DFT results

LDA (VWN) predicts that Pd3NiZn2 (space group P4/mmm) has a magnetic moment of 0.08 μB per atom. WC predicts that FePd2Ag (space group P4/mmm) has a magnetic moment of 0.88 μB per atom. WC predicts that MgMnSe2 (space group P-4m2) (at 6 GPa) has a magnetic moment of 1.25 μB per atom. GGA-PBEsol predicts that NpGa3 (space group P4/mmm) (remark: not the ground state) has a magnetic moment of 0.00 μB per atom. MGGAC gives Fe5PtCoNi3 (space group P4mm) ((001) biaxial strain, ε = -1.6%) a magnetic moment of 1.84 μB per atom. PBEsol+SOC predicts that manganese disulphide (space group Fmm2) has a magnetic moment of 0.72 μB per atom. LDA gives osmium(VI) fluoride (space group P-31m) a magnetic moment of 0.29 μB per atom. rVV10 gives CuAgIrBr6 (space group R3) ((0001) biaxial strain, ε = -2.4%) (remark: doubtful: the smearing may have much effect on the result) a magnetic moment of 0.10 μB per atom. HISS gives FeCo4Ni (space group P6/mmm) a magnetic moment of 1.92 μB per atom. vdW-DF-cx predicts that CrGeO4 (space group P-42_1m) has a magnetic moment of 0.33 μB per atom. r²SCAN gives BiIn2FeO6 (space group R3) (remark: not the ground state) a magnetic moment of 0.50 μB per atom. BLYP predicts that MnZn2WO6 (space group P1) (parallel spin alignment) has a magnetic moment of 0.50 μB per atom.